ωB97M-V//ωB97X-D3(BJ) predicts that gaseous Hf(NEtMe)4 (name: tetrakis(ethylmethylamido)hafnium (TEMAH)) has a N 2p component of the MO emptied upon vertical ionization of 75 %, a H 1s component of the MO emptied upon vertical ionization of 13 %, a C 2p component of the MO emptied upon vertical ionization of 6 % and an RMS radius of the orbital vacated by vertical ionization of 2.2 Å.

HSE06 on r2SCAN geometries gives an O atom (bonded to 2 Ga and 1 Zn; 3.11 Å from the defect) at an O vacancy holding two H (charge +2; as one H on metal and a hydroxyl; the missing O was bonded to 2 In and 1 Zn; nearest metals In at 2.0 Å, Zn at 2.5 Å, Zn at 2.8 Å, Zn at 3.7 Å and Ga at 4.0 Å) in a-InGaZnO4 at a low density of 4.75 g/cm³ (remark: such values missed their lab check; a learned potential made the glass; includes a lasting rearrangement of the glass) a ¹⁷O quadrupolar coupling constant C_Q of -4.62 MHz.